Compound; Space group; Case; Functional; Remark; Result
orthorhombic NaEuAsS4 (011); Ama2; top layer Na, then 2 S and, on the other side, top layer As, then S; DFT (r2SCAN); -; "mean E_surf 0.27 J m-2; half the trace of the mean surface stress tensor (tensile positive) 1.3 N/m"
CrSi2-type TaGe2; -; V_Ge^0 defect, Ge-rich; DFT (r2SCAN); -; "formation energy before relaxation 1.61 eV; ΔM_net 0.0 Bohr magnetons"
Zr6CN; P-31c; (10-10) surface, ending in half a plane of Zr4N2 over Zr4C; DFT (r2SCAN); -; shift of the outer N atoms toward the vacuum, relative to the slab midplane -1.15 Å
orthorhombic intermetallic Y6Ag5Au (001); Cmmm; top layer 3 Y, then Ag2Au; DFT (r2SCAN); -; electron work function 3.27 eV
pilsenite (Bi4Te3); -; (10-14) surface plane, top layer Te, then Bi; r2SCAN+rVV10; -; electron work function 4.49 eV
monoclinic Sr2Ge2Se5; P2_1/c; V_Se defect, crystallographic site 4e at (0.1, 0.09, 0.94), synthesis conditions most favoring the defect; r2SCAN+rVV10 with HSE06 band edges; further charges may be stable; "energy of formation for net charge +2 with the electron chemical potential at the VBM 0.02 eV; energy of formation for net charge +1 with the electron chemical potential at the VBM 0.33 eV; energy of formation for net charge 0 with the electron chemical potential at the VBM 0.83 eV; energy of formation for net charge -1 with the electron chemical potential at the VBM 2.84 eV; energy of formation for net charge -2 with the electron chemical potential at the VBM 4.48 eV"
wurtzite BeO; P63mc; B on Be's site next to B on Be's site; hybrid DFT (HSE06); "B_Be–B_Be(-6) has rearranged away from the named sites; some electrons of B_Be–B_Be(-6) may be the host's own; B_Be–B_Be(-6) may not be converged"; magnetic moment (q = -6) 0 Bohr magnetons
HgCdTe2; Cm; Te vacancy, site 2a at 0.44 0 0.81, in the growth that favours it most; r2SCAN+rVV10 with HSE06 band edges; further charges may be stable; defect formation energy E^f for a mid-gap Fermi level 1.37 eV
β-NiGa; -; Ga–Ni exchange defect, charge: 0; DFT (r2SCAN); -; total energy change on exchanging the positions of two nearby atoms 1.66 eV
CaHf4S8; R-3m; (10-11) surface, ending in 2 S over CaHf2; DFT (r2SCAN); -; electron work function 4.31 eV
β-Ga2O3; -; F interstitial migration, +1 charge state; DFT (r2SCAN); "The lowest form's or the saddle's largest moves, in the smaller cell and then in HSE06, add up to over 0.8 Å, so HSE06's value is less sure; At the highest saddle the closed shell isn't the lowest electronic state; this method missed its lab check"; migration energy Em parallel to [0 1 0] 1.40 eV
Pt2ZrGa; Cmcm; dilute Ba solute; DFT (r2SCAN); it replaces Zr; "solution energy at the solubility limit 2.70 eV; relaxation volume ΔV_rel 14.2 Å³ per solute atom"